| Formula | Symmetry | Functional | Result |
|---|---|---|---|
| SnInFe₂O₆ | P1, triclinic | r2SCAN+U | mean Bader basin volume (Fe) 8.8 Å³; mean Bader basin volume (In) 11.8 Å³; mean Bader basin volume (Sn) 10.3 Å³; mean Bader basin volume (O) 12.6 Å³ |
| Ti2GaSb3 | P-4m2 | DFT (r2SCAN) | formation energy -0.42 eV/atom |
| Ir₂FeW | Pmmm, orthorhombic | DFT (r2SCAN) | electrons per atom (filled shells, W 5d) 4.9; band centre from the Fermi level (filled shells, W 5d) -3.48 eV; electrons per atom (filled shells, Fe 3d) 6.6; band centre from the Fermi level (filled shells, Fe 3d) -3.09 eV; electrons per atom (filled shells, Ir 5d) 7.9; band centre from the Fermi level (filled shells, Ir 5d) -3.54 eV |
| Ga₂V₅Ti | P4̄m2, tetragonal | DFT (r2SCAN) | interband ε2 (3 eV) 18; interband ε2 (5 eV) 10 |
| Mn₂Si₂O₇ | Cmcm, orthorhombic | hybrid DFT (HSE06) | sizes of the largest moments within atomic spheres (Mn) 3.33 μB |
| Li3CmS3 | R-3 | DFT (r2SCAN) | formation energy -1.77 eV/atom |
| Ga₈Cu₄Y | I4/mmm, tetragonal | DFT (r2SCAN) | field gradient Vzz (Y) 1.28 ×10²¹ V/m²; field gradient's asymmetry (Y) 0.00; field gradient Vzz (Cu) -1.82 ×10²¹ V/m²; field gradient's asymmetry (Cu) 0.45; quadrupole coupling size (Cu) 9.68 MHz; highest NQR line (Cu) 5.00 MHz |
| CaFe(NO)(CN)₅·4H₂O | P1̄, triclinic | r2SCAN+rVV10 | elastic constant (C45) -0.8 GPa; elastic constant (C46) 0.8 GPa; elastic constant (C56) 3.9 GPa |